CrN9Ta17 (space group P1)
functional: r2SCAN
mass per unit volume: 15.12 g cm⁻³
ΔE vs. competing phases: 101 meV/atom
E_coh: 7.65 eV/atom

InMoO3 (space group P21/c)
functional: r2SCAN
mass per unit volume: 6.11 g cm⁻³
ΔE vs. competing phases: 86 meV/atom
E_coh: 5.11 eV/atom
N(EF): 0.13 per eV per atom

Cs2FeO4 (cesium ferrate(VI)) (space group Pnma)
functional: r²SCAN+U
mass per unit volume: 4.36 g cm⁻³
ΔE vs. competing phases: 40 meV/atom

MnRuSb2 (space group P-3m1)
functional: r²SCAN+rVV10
mass per unit volume: 8.35 g cm⁻³
E_coh: 4.17 eV/atom
N(EF): 0.365 per eV per atom

Sc3BSe6 (space group C2/m)
functional: r²SCAN+rVV10
mass per unit volume: 4.39 g cm⁻³
ΔE vs. competing phases: 84 meV/atom
E_coh: 4.96 eV/atom

CrMnS3V (space group P6322)
functional: r²SCAN+rVV10
mass per unit volume: 4.38 g cm⁻³
ΔE vs. competing phases: 29 meV/atom
E_coh: 4.66 eV/atom

CaHf2O6Sr (space group Pmc21)
functional: r2SCAN
mass per unit volume: 7.31 g cm⁻³
ΔE vs. competing phases: 10 meV/atom
E_coh: 7.01 eV/atom

Al2MnSi (space group P42/mnm)
functional: r2SCAN
mass per unit volume: 3.76 g cm⁻³
ΔE vs. competing phases: 86 meV/atom
E_coh: 3.93 eV/atom

Br6CaGe2 (space group P-31m)
functional: r2SCAN
mass per unit volume: 3.98 g cm⁻³
ΔE vs. competing phases: 58 meV/atom
E_coh: 3.09 eV/atom

1T-tantalum(IV) sulfide, NM calculation
functional: r²SCAN+rVV10
mass per unit volume: 6.97 g cm⁻³
E_coh: 6.02 eV/atom
N(EF): 0.489 per eV per atom
experiment: TaS2 (1s, P-3m1): density = 7.1 g/cm³ (pycnometry); TaS2 (phase not stated): cohesive energy = 5.87 eV per atom

F2Ge2S3 (space group C2/c)
functional: r²SCAN+rVV10
mass per unit volume: 3.21 g cm⁻³
ΔE vs. competing phases: 20 meV/atom
E_coh: 3.89 eV/atom

Y5C (space group C2/m)
functional: r2SCAN
mass per unit volume: 4.32 g cm⁻³
ΔE vs. competing phases: 46 meV/atom
E_coh: 4.87 eV/atom
N(EF): 0.39 per eV per atom